[r²SCAN+rVV10] otherwise clean InAs(110) surface, reaction SH* → S* + H* (decomposition of an adsorbed fragment; the group's H moves to a surface As atom that is three or more bonds from its site, and its S atom bonds to a surface In atom that is two bonds from its site) at two bonded surface atoms (In-SH and As-H), 1.57 nm² cell: d(H-As) of the new bond, product = 1.53 Å, d(S-In) of the new bond, product = 2.55 Å
[HSE06 (partly with r²SCAN force constants) + T-matrix and Boltzmann transport] C (Fd-3m), substitutional nickel impurity (Ni_{C}), charge +2, no free-carrier scattering, 1e20 defects/cm³ (remark: the same calculation in r2SCAN missed its lab check on dopants that give free carriers; from a small supercell, whose images affect the defect strongly): average phonon-defect scattering rate at 4 THz due to the mass difference only = 0.77 ns⁻¹, average phonon-defect scattering rate at 6 THz due to the mass difference only = 5.8 ns⁻¹, average phonon-defect scattering rate at 8 THz due to the mass difference only = 37 ns⁻¹, average phonon-defect scattering rate at 12 THz due to the mass difference only = 370 ns⁻¹, average phonon-defect scattering rate at 16 THz due to the mass difference only = 91 ns⁻¹, average phonon-defect scattering rate at 24 THz due to the mass difference only = 74 ns⁻¹
[HSE06-D3//r²SCAN+rVV10] SiMe2Cl2 adsorbed on bare monoclinic ZrO2(-111), coverage 0.75 per nm², intact (remark: not checked against measurements; at best metastable, as a reacted form is lower in r2SCAN+rVV10): ΔE_ads (negative means binding) = -1.03 eV
[ωB97M-V//ωB97X-D3(BJ)] gas-phase dissociation YH(NEtMe)2⁻ → YH(NEtMe) + NEtMe⁻ (remark: not checked against measurements): dissociation energy at 0 K = 3.52 eV